DFT results

a (10-10)-oriented Al6Cu3Sr2 surface (P-62m, hexagonal) (slab thickness = 13.4 Å) was studied in r2SCAN+D3(BJ)-ATM, where its D(E) averaged from about 0.2 eV below to about 0.2 eV above E_F equals 0.335 states/eV per atom.